Simulation summary

formula & symmetry & functional & result \\
\hline
monoclinic HfGeBr$_6$ & No. 12 & r2SCAN+rVV10 & geometric thickness of one layer (without vdW radii) 3.69 Å; bulk layer spacing d 5.75 Å; distance of closest approach between atoms of different layers 3.87 Å \\
rhombohedral CrTi$_3$Te$_8$ & No. 166 & r2SCAN+rVV10 & geometric thickness of one layer (without vdW radii) 3.45 Å; bulk layer spacing d 6.85 Å; distance of closest approach between atoms of different layers 4.06 Å \\
NpHICl & R3m & r2SCAN+rVV10 & geometric thickness of one layer (without vdW radii) 3.93 Å; lattice strain on going from bulk to free-standing monolayer 0.0 %; bulk layer spacing d 7.10 Å; distance of closest approach between atoms of different layers 3.94 Å \\
triclinic AgAu$_2$F$_{12}$ & No. 2 & r2SCAN+rVV10 & geometric thickness of one layer (without vdW radii) 7.29 Å; bulk layer spacing d 8.07 Å; distance of closest approach between atoms of different layers 2.77 Å \\
rhombohedral Sr$_2$NiPd & No. 160 & r2SCAN+rVV10 & geometric thickness of one layer (without vdW radii) 3.87 Å; lattice strain on going from bulk to free-standing monolayer 1.0 %; bulk layer spacing d 7.87 Å; distance of closest approach between atoms of different layers 4.59 Å \\
rhombohedral aluminum monoselenide & No. 166 & r2SCAN+rVV10 & geometric thickness of one layer (without vdW radii) 4.85 Å; lattice strain on going from bulk to free-standing monolayer 0.0 %; bulk layer spacing d 8.20 Å; distance of closest approach between atoms of different layers 3.99 Å \\
C12H10Cu2N4O8 & P21/c & r2SCAN+rVV10 & geometric thickness of one layer (without vdW radii) 8.82 Å; bulk layer spacing d 7.88 Å; distance of closest approach between atoms of different layers 2.25 Å \\
tetragonal silver telluride & No. 90 & r2SCAN+rVV10 & geometric thickness of one layer (without vdW radii) 3.63 Å; lattice strain on going from bulk to free-standing monolayer -1.8 %; bulk layer spacing d 4.76 Å; distance of closest approach between atoms of different layers 3.63 Å \\